SrCa2Au (Pnma), (010) surface plane, 14.9 Å film / DFT (r2SCAN) / average nearest-neighbor distance 3.061 Å / slab thickness between the outermost nuclei 13.72 Å / shortest interatomic distance d_min 2.990 Å
Fe3Ni4 (Immm), (001) surface plane, 8.7 Å film / DFT (r2SCAN) / average nearest-neighbor distance 2.442 Å / slab thickness between the outermost nuclei 7.443 Å / shortest interatomic distance d_min 2.423 Å
MnNi5 (P-62m), (10-10) surface plane, 7.4 Å film / DFT (r2SCAN) / average nearest-neighbor distance 2.423 Å / slab thickness between the outermost nuclei 6.118 Å / shortest interatomic distance d_min 2.407 Å
PtTe (P4_2/mmc), (101) surface plane, 3.4 Å film / DFT (r2SCAN) / average nearest-neighbor distance 2.489 Å / slab thickness between the outermost nuclei 1.212 Å / shortest interatomic distance d_min 2.457 Å
NbCoAl (Pnma), (100) surface plane, 12.1 Å film / DFT (r2SCAN) / average nearest-neighbor distance 2.417 Å / slab thickness between the outermost nuclei 11.73 Å / shortest interatomic distance d_min 2.371 Å
Fe5Pd7 (C2/m), (100) surface, 13.2 Å film / DFT (r2SCAN) / average nearest-neighbor distance 2.562 Å / slab thickness between the outermost nuclei 12.40 Å / shortest interatomic distance d_min 2.485 Å
RbMgCrF6 (P312), (11-20) surface plane, 5.2 Å film / hybrid DFT (HSE06) / average nearest-neighbor distance 1.932 Å / slab thickness between the outermost nuclei 4.610 Å / shortest interatomic distance d_min 1.802 Å
VGe (P213), (001) surface, 9.6 Å film / DFT (r2SCAN) / average nearest-neighbor distance 2.459 Å / slab thickness between the outermost nuclei 8.188 Å / shortest interatomic distance d_min 2.369 Å
Ga2SiS (I-42d), (110) surface plane, 11.7 Å film / hybrid DFT (HSE06) / average nearest-neighbor distance 2.381 Å / slab thickness between the outermost nuclei 10.78 Å / shortest interatomic distance d_min 2.345 Å
Sc4Ru3Si (P4/mmm), (110) surface plane, 11.4 Å film / DFT (r2SCAN) / average nearest-neighbor distance 2.693 Å / slab thickness between the outermost nuclei 9.798 Å / shortest interatomic distance d_min 2.579 Å
Zr2Si (P-62m), (10-10) surface plane, 19.0 Å film / DFT (r2SCAN) / average nearest-neighbor distance 2.757 Å / slab thickness between the outermost nuclei 17.43 Å / shortest interatomic distance d_min 2.673 Å
Ta5Te2 (I4/mmm), sheet, 2 layers / r2SCAN+D3(BJ) / average nearest-neighbor distance 2.871 Å / vertical distance between the top and bottom atoms 21.67 Å / average interlayer spacing 12.45 Å